crystal & symmetry & system & method & remark & log10 of the solubility in Cl atoms per host atom (100 °C) & log10 of the solubility in Cl atoms per host atom (400 °C) & log10 of the solubility in Cl atoms per host atom (800 °C) \\
\hline
tantalum nitride & No. 187 & Cl$_\text{i}$, kick-out configuration with Cl on the N site, in equilibrium with 1 bar Cl$_2$, provided no compound precipitates & r2SCAN+rVV10 on rescaled r2SCAN geometries & not checked against measurements; the small cell strains the interstitial, raising its energy & -127.5 & -72.8 & -47.4 \\
Au & Fm-3m & interstitial Cl, under 1 bar of Cl2, if no compound forms & PBEsol on rescaled r2SCAN geometries & not checked against measurements; the small cell strains the interstitial, raising its energy & -49.8 & -29.5 & -20.0 \\